Computed values

[ωB97X-D3(BJ)] activated complex in the gas-phase reaction between CH₃CH₂OH and SiF(OSiH₃)₃ yielding HF and Si(OSiH₃)₃(OCH₂CH₃), singlet path; second reactant: a molecular model of a fluoride; surface modeled: silica: length of the breaking H–O bond = 1.06 Å, Mayer bond order of the breaking H–O bond = 0.66, length of the breaking Si–F bond = 2.10 Å, Mayer bond order of the breaking Si–F bond = 0.44, distance between the H and F atoms of the bond being made = 1.35 Å, Mayer bond order (MBO) of the H–F bond being formed = 0.27
[ωB97X-D3(BJ)] gas-phase reaction MoO2Br2 + B(OH)(OSiH3)2 → MoO(OB(OSiH3)2)(OH)Br2, second reactant: a molecular model of boron's hydroxyl; surface modeled: silica: hydrogen–oxygen distance across the broken bond in the product = 4.08 Å, Mayer bond index for the cleaved H-O bond in the product = 0.00, distance between the newly bonded Mo and O atoms in the product = 1.85 Å, MBO of the newly formed Mo–O bond in the product = 0.95, distance between the newly bonded H and O atoms in the product = 0.97 Å, MBO of the newly formed H–O bond in the product = 0.92
[ωB97X-D3(BJ)] the reactant complex of the gas-phase reaction Hf(CH3O)3Cp + Si(OH)(NH2)3 → Hf(OSi(NH2)3)(CH3O)2Cp + CH3OH, singlet; second reactant: a molecular model of a silanol on nitride; surface modeled: silicon nitride: r(H–O) for the bond made in the reaction = 1.67 Å, Mayer bond index of the H-O bond that the reaction creates = 0.11
[ωB97X-D3(BJ)] gas-phase reaction C6H5NH2 + Si(OCH3)(OSiH3)3 → Si(OH)(OSiH3)3 + C6H5NHCH3, second reactant: a molecular model of a methoxy group; surface modeled: silica: length of the newly formed H–O bond in the first product = 0.96 Å, Mayer bond order (MBO) of the newly formed H–O bond in the first product = 0.93, d(C–N) of the new bond in the second product = 1.45 Å, Mayer bond index for the C-N bond formed in the second product = 1.03, q(C) (Hirshfeld, reaction site, second product) = -0.07 e